According to PBEsol, Zr12Na3C8O8 (R-3m, no. 166) has a net magnetization of 0.00 μB per atom. At the r2SCAN level, the (001) facet of HfScAgO4 (Pmc21, no. 26) (remark: may be polar) shows a surface energy σ of 0.98 J/m2.